Calculated properties

r²SCAN gives the 90° Shockley partial in GaAs (space group F-43m) (Burgers vector 1/6⟨112⟩, line along ⟨110⟩, glide plane (111), core structure: glide set, with the single-period reconstruction, dipole array with cores 20 Å apart) (remark: not checked against measurements; the cell has little or no gap, so it may not be converged) a smallest bond angle in the arsenic-core dislocation structure of 90 deg and a maximum bond angle at the As core of 141 deg.

r²SCAN gives the perfect screw dislocation in ZnS (space group F-43m) (Burgers vector 1/2⟨110⟩, line along ⟨110⟩, core structure: shuffle set, in the middle of a six-membered ring, dipole array with cores 19 Å apart) (remark: not checked against measurements) a min. core bond angle of 91 deg, a largest bond angle in the core of 132 deg, a lower bound of the signed atomic volume change (Voronoi, vs. bulk) at the core of -2.6 % and a maximum Voronoi volumetric strain of an atom in the core, relative to bulk of 1.0 %.

r²SCAN gives the Lomer edge dislocation in InP (space group F-43m) (Burgers vector 1/2⟨110⟩, line along ⟨110⟩, glide plane (001), core structure: 5/7 ring, dipole array with cores 21 Å apart) (remark: not checked against measurements; the crystal between the cell's cores is strongly sheared) a smallest bond angle in the indium-core dislocation structure of 99 deg, a maximum bond angle at the In core of 133 deg, a lower bound of the signed atomic volume change (Voronoi, vs. bulk) at the indium core of -9.2 % and a most positive relative deviation of an atom's Voronoi cell volume from its bulk value at the In core of 22.1 %.

r²SCAN gives the 90° Shockley partial in BAs (space group F-43m) (Burgers vector 1/6⟨112⟩, line along ⟨110⟩, glide plane (111), core structure: glide set, with the double-period reconstruction, dipole array with cores 17 Å apart) (remark: not checked against measurements) a smallest bond angle in the arsenic-core dislocation structure of 94 deg, a maximum bond angle at the As core of 134 deg, a lower bound of the signed atomic volume change (Voronoi, vs. bulk) at the arsenic core of -6.0 % and a most positive relative deviation of an atom's Voronoi cell volume from its bulk value at the As core of 12.9 %.

r²SCAN predicts that the threading screw (c-type) dislocation in InN (space group P63mc) (Burgers vector [0001], line along [0001], lowest core structure found, dipole array with cores 20 Å apart) (remark: not checked against measurements; the cell has little or no gap, so it may not be converged) has a min. core bond angle of 60 deg and a largest bond angle in the core of 154 deg.

r²SCAN predicts that the 30° Shockley partial in CdTe (cadmium telluride) (space group F-43m, No. 216) (Burgers vector 1/6⟨112⟩, line along ⟨110⟩, glide plane (111), core structure: shuffle set, without the glide set's core column, dipole array with cores 21 Å apart) (remark: not checked against measurements; the cell has little or no gap, so it may not be converged) has a smallest bond angle in the cadmium-core dislocation structure of 90 deg and a maximum bond angle at the Cd core of 130 deg.

r²SCAN predicts that the Frank partial of vacancy type in AlAs (aluminum arsenide) (space group F-43m, No. 216) (b = 1/3⟨111⟩, line direction ⟨110⟩, stacking fault on (111), lowest-energy core structure found, dislocation dipole array with core separation 17 Å) (remark: not checked against measurements) has a smallest bond angle in the arsenic-core dislocation structure of 76 deg, a maximum bond angle at the As core of 139 deg, a lower bound of the signed atomic volume change (Voronoi, vs. bulk) at the arsenic core of -6.7 % and a most positive relative deviation of an atom's Voronoi cell volume from its bulk value at the As core of 17.5 %.

r²SCAN gives the perfect screw dislocation in ZnTe (zinc telluride) (space group F-43m, No. 216) (Burgers vector b = 1/2⟨110⟩, ξ = ⟨110⟩, lowest-energy core configuration among those tried, dipole supercell, d_core–core = 21 Å) (remark: not checked against measurements) a min. core bond angle of 86 deg, a largest bond angle in the core of 134 deg, a lower bound of the signed atomic volume change (Voronoi, vs. bulk) at the core of -2.1 % and a maximum Voronoi volumetric strain of an atom in the core, relative to bulk of 12.8 %.

r²SCAN predicts that the threading edge (a-type) dislocation in ZnO (zinc oxide) (space group P63mc, No. 186) (Burgers vector 1/3⟨11-20⟩, line along [0001], glide plane (1-100), core structure: 8 ring, dipole array with cores 18 Å apart) (remark: not checked against measurements) has a min. core bond angle of 86 deg, a largest bond angle in the core of 135 deg, a lower bound of the signed atomic volume change (Voronoi, vs. bulk) at the core of -6.5 % and a maximum Voronoi volumetric strain of an atom in the core, relative to bulk of 8.7 %.

r²SCAN predicts that the 90° Shockley partial in BN (boron nitride) (space group F-43m, No. 216) (slip vector 1/6⟨112⟩ on (111), dislocation line ∥ ⟨110⟩, minimum-energy core of those found, 12 Å between the two cores of the dipole) (remark: not checked against measurements) has a smallest bond angle in the boron-core dislocation structure of 86 deg, a maximum bond angle at the B core of 129 deg, a lower bound of the signed atomic volume change (Voronoi, vs. bulk) at the boron core of -6.7 % and a most positive relative deviation of an atom's Voronoi cell volume from its bulk value at the B core of 13.0 %.